First-principles data

Task: estimate the r2SCAN+rVV10 result for Pd$_2$InTe$_3$ [P$\bar{3}$m1].
Answer: L* (CIELAB colour) 85, a* -2, CIE 1976 b* coordinate 5 and C* 5